Simulation summary

Compound, Symmetry, Theory, "Resistivity at 300 K of a square wire 8 nm wide in r2SCAN, with any correction for spin-orbit coupling [μΩ cm]", "Drude lifetime of the electrons at 300 K in r2SCAN, with any correction for spin-orbit coupling [fs]", "Ratio of the highest to the lowest resistivity by direction in r2SCAN, with any correction for spin-orbit coupling", "Phonon-limited resistivity at 300 K along the best direction in r2SCAN, with any correction for spin-orbit coupling [μΩ cm]"
monoclinic TaTeS, P21/m, "the Boltzmann equation for a metal (on r2SCAN's electron-phonon coupling, with PBEsol's spin-orbit correction)", 76.3, 5.0, 16.63, 69.43